HCOOH* → HCO* + OH* on the Ir(211) surface with 1.6 (Cp) nm⁻² preadsorbed, 1.82 nm² cell / rev-vdW-DF2 (remark: this method missed its lab check on clean surfaces' barriers; the clean surface's cell may differ in width) / transition-state energy relative to that on the clean surface, both referenced to the gas phase -0.01 eV
zinc-blende GaP [F-43m], Mg on Ga's site next to a vacancy of P, charge -3, spin 1/2, about Cs symmetry, nucleus: Ga with 3 P at 2.42 to 2.51 Å and 1 Mg at 2.95 Å, with the most spin, mean of 2 alike / r2SCAN on HSE06 geometries / ∫(ρ↑ − ρ↓) dV over the atom's Voronoi cell 0.202 electrons
Sb at the Cu/TiN coincidence phase boundary with (111) planes facing each other and Ti-terminated TiN, substituting on the most open Cu site, one solute atom per 0.66 nm², matched at 4:3 surface cells, rotated by 30°, TiN strained by -2.4% and -2.4% / r²SCAN (remark: not checked against measurements; an idealized interface, with no sites tried inside the TiN) / solute segregation energy, referenced to a substitutional site in bulk Cu (negative values favour segregation) -0.45 eV
near-interfacial H_i defect in the Al2O3-on-4H-SiC(0001) structure, 0.2 Å into the amorphous Al2O3 from interface 2, the C face, (000-1), of 4H-SiC against Al2O3, bonded to 1 C at charge +1, bonded to 1 C at charge -1, Fermi level at the VBM of 4H-SiC, against H2 molecules / r²SCAN (remark: one site in one model; includes a wider rearrangement of the stack; not converged with the cell's size; not checked against measurements) / formation energy for a defect charge of +1 -1.10 eV / formation energy for a defect charge of -1 -0.99 eV
amorphous Al2O3 bearing OH, reconstructed and then loaded with 7.2 HF per square nanometre, recoil ejection of AlF2 from the surface, kick along the outward normal to the group AlF2 as a whole, which has 1 Al-O and 2 Al-F bonds to the surface and whose Al lies 1.99 Å below the highest atom, 1.11 nm² cell at 0 K, one trajectory after a recoil of 11.28 eV, the departing fragment being the kicked atoms with any ligands that hung on them, less any that have broken away / r2SCAN molecular dynamics (remark: may be off, as the trajectory didn't conserve energy well; a learned potential made the glass) / M_frag (atomic spheres) at 104.8 fs 0.00 μ_B / M_frag (atomic spheres) at 125.8 fs 0.00 μ_B / M_frag (atomic spheres) at 149.8 fs 0.00 μ_B / M_frag (atomic spheres) at 173.54 fs 0.00 μ_B
Ru(0001) slab with an ordered (2×2) overlayer of O adatoms in threefold hcp positions (¼ monolayer), surface Ru atom (bonded to 9 Ru, and to O of the adsorbate; 1.2 Å below the adsorbate-free surface's top heavy atom) beside intact adsorbed Si(nPr)(OMe)3, coverage 0.57 per nm² / r2SCAN ΔSCF on r2SCAN+rVV10 geometries (remark: its lab check passed, but had no case like this) / Ru 3d5/2 core-level binding energy relative to E_F (calibrated against one experimental peak) 279.62 eV / XPS chemical shift of Ru 3d5/2 from the substrate component -0.37 eV / initial-state Ru 3d5/2 chemical shift referenced to the substrate signal -0.31 eV / final-state (screening) contribution to the Ru 3d5/2 binding energy shift from the substrate line -0.06 eV
α-quartz SiO2, Ge-S pair (GeSi–SO), in its lowest form at each charge / DD-r2SCAN (remark: the supercell may bias an open shell's anisotropy; not checked against measurements) / gradient of formation energy against tensile biaxial strain, (001) plane, charge +1, p-type limit (E_F at VBM) -60 meV/% / rate of change of the formation energy with uniaxial-stress tensile strain along [100], q = +1, Fermi energy at the valence band edge, lowest value over orientations -60 meV/% / max. dE_f/dε over orientations (uniaxial stress ∥ [100], tensile ε > 0, q = +1, E_F = E_VBM) -8 meV/%
bare W(110), one impact of a neutral 50 eV Ar atom, incident at 55° from the normal, on a line that passes 1.28 Å from W at the top and 1.59 Å from W at the top, slab at 0 K, at the moment of the greatest force on the projectile / PBEsol on r2SCAN geometries (remark: not checked against measurements; one trajectory, not a mean) / potential energy U, with U = 0 for the slab at rest and the projectile infinitely far away 13.02 eV